Computed values

Q: What does optPBE-vdW give for the Si_Al defect in MnAlF5 (No. 63) (1 in every 6 substituted)?
A: The net spin magnetisation per cell is 29 μB and the highest spin magnetic moment among all atomic sites is 4.452 μB.

Q: What does MS-B86bl give for the Mo_Nb defect in Li2TaNbO6 (No. 99) (1 in every 4 substituted)?
A: The net spin magnetisation per cell is 1 μB and the highest spin magnetic moment among all atomic sites is 0.728 μB.

Task: estimate the SCAN result for the Pb_In defect (site 2 of 3) in In3Al4As5Sb2 (No. 8) (1 in every 9 substituted) (remark: doubtful).
Answer: net spin magnetisation per cell 0.375 μB and highest spin magnetic moment among all atomic sites 0.048 μB

Task: estimate the mBJ result for the Ga_Mg defect (site 1 of 2) in Mg3MoN4 (No. 31) (1 in every 12 substituted) (remark: doubtful: the run may have ended in a false, metastable or unconverged electronic or spin state).
Answer: net spin magnetisation per cell 0.048 μB and highest spin magnetic moment among all atomic sites 0.056 μB

Task: estimate the r²SCAN result for the Hg_In defect (site 2 of 3) in Y2FeIn8 (No. 65) (1 in every 24 substituted) (remark: doubtful: the cells may be in different spin or electronic states, so their differences needn't come from the stated change).
Answer: net spin magnetisation per cell 6.73 μB

Q: What does rVV10 give for Nb2Sb12Te21 (No. 1) (dopants on nearby sites)?
A: The net spin magnetisation per cell is 2 μB, the highest spin magnetic moment among all atomic sites is 0.679 μB and the pair binding energy (negative = bound) is -0.228 eV.

Q: What does DD-r2SCANH give for the Si_S defect (4-fold site) in Bi2OS2 (No. 67) (1 in every 12 substituted) (remark: doubtful: the moment doesn't fit the electron count, so bands are partly filled on this k-mesh)?
A: The net spin magnetisation per cell is 1 μB and the highest spin magnetic moment among all atomic sites is 0.225 μB.

Q: What does PBEsol give for a neutral Cl vacancy in AmCl3 (P63/m) (24-atom cell)?
A: The net spin magnetisation per cell is 37 μB and the highest spin magnetic moment among all atomic sites is 5.917 μB.